{"formula": "Pb2CdS2Se", "sg": "Imm2", "xc": "HSE06", "mean electron effective mass [electron masses]": 0.19}
{"formula": "intermetallic YbPd5Al2", "sg": "I4/mmm", "xc": "SevenNet-0 (machine-learned potential)", "volume [Å³ per atom]": 16.0}
{"formula": "tantalum iron phosphide (Ta6FeP2)", "sg": "P-62m", "case": "+3.38% shear, axes [1-100] and [11-20]", "xc": "PBEsol", "density of states within about 0.2 eV of the Fermi level [states/eV per atom]": 0.694, "energy relative to the unstrained cell [meV/atom]": 5.814, "shear stress [GPa]": 3.538}
{"formula": "zinc sulfide", "sg": "P3m1", "xc": "LDA", "remark": "doubtful: it includes the strain energy of another functional's geometry", "formation energy [eV per atom]": -0.81, "experiment": "ZnS (phase not stated): formation enthalpy -205.6 kJ/mol (298 K)"}
{"formula": "intermetallic Ba2AgAuIn", "sg": "Imm2", "case": "ε_[010] = +2.4%, uniaxial", "xc": "vdW-DF2", "remark": "doubtful: it relaxed to a cell whose proportions differ from the given one's by over 8%", "volume [Å³ per atom]": 36.0}
{"formula": "Al2Si2O7", "sg": "Fd-3m", "xc": "r²SCAN", "formation energy [eV per atom]": -2.87, "experiment": "Al2Si2O7 (metakaolinite): formation enthalpy -792.7 kcal/mol (298 K)"}
{"formula": "TaW3S7Te", "sg": "P3m1", "case": "ε_[11-20] = +3%, uniaxial", "xc": "r²SCAN+D3(BJ)", "lattice constant a [Å]": 3.255, "lattice constant c [Å]": 25.02, "density [g/cm³]": 7.704, "mean distance to the nearest neighbour [Å]": 2.440, "shortest distance from S to its first shell of neighbours [Å]": 2.395, "longest distance from S to its first shell of neighbours [Å]": 2.467}
{"formula": "intermetallic MoFe2Pt3", "sg": "P4/mmm", "xc": "PBEsol", "calculated band gap [eV]": 0.00}
{"formula": "Ni2Zn", "sg": "Immm", "xc": "PBEsol", "formation energy [eV per atom]": -0.14}
{"formula": "lithium iridium oxide (Li5IrO4)", "sg": "C2/m", "xc": "HSE12s", "largest spin moment on one atom [μB]": 1.526}
{"formula": "Sr2BiPO6", "sg": "Cmc21", "xc": "HSE06", "calculated smallest direct gap [eV]": 4.436}
{"formula": "In2AlNSb2", "sg": "F222", "xc": "PET-OMAD-S (machine-learned potential)", "volume [Å³ per atom]": 21.3}